DFT results

compound & system & functional & remark & initial-state gallium 1s core-electron binding energy minus its mean value in the film without defects [eV] & initial-state Ga 1s core-level binding energy shift relative to the same atom in the defect-free structure [eV] \\
\hline
amorphous Ga-Zn oxide (Ga:Zn = 1:1) & Ga atom (bonded to 5 O; 2.44 Å from the defect) at interstitial H (charge -1; as H on metal; nearest metals Zn at 1.6 Å, Ga at 2.2 Å, Ga at 2.4 Å, Ga at 2.9 Å and Ga at 3.0 Å) & r2SCAN & not checked against measurements; a learned potential made the glass; usually not the lowest form at this charge; without the cell's charged background, about 0.2 eV higher per unit of positive charge; with the core hole its sign may differ & 0.28 & 0.01 \\